Calculated properties

- amorphous form of InGaZnO₄, O atom (bonded to 2 In and 1 Zn; 3.31 Å from the defect) at an O vacancy (charge 0; the missing O was bonded to 2 Ga and 2 Zn; nearest metals Ga at 1.4 Å, Zn at 1.6 Å, Zn at 2.3 Å, Ga at 2.4 Å and Zn at 3.5 Å): DFT-r2SCAN (remark: such values missed their lab check; a learned potential made the glass) quadrupole coupling C_Q of ¹⁷O 4.48 MHz, field-gradient asymmetry η 0.58